formula & symmetry & method & result \\
\hline
CoGaAlO$_{4}$ & P4$_{1}$22 & r2SCAN+U shifted to the HSE06 gap & ordinary-ray index of refraction at a wavelength of 589 nm 1.89; refractive index for 589 nm light polarised parallel to the c-axis 1.91 \\
Rb$_{2}$Se$_{3}$ & Cmc2$_{1}$ & r2SCAN+rVV10 shifted to the HSE06 gap & a-axis refractive index at 589 nm 3.31; refractive index for 589 nm light polarised parallel to the b-axis 2.11; refractive index for 589 nm light polarised parallel to the c-axis 2.40 \\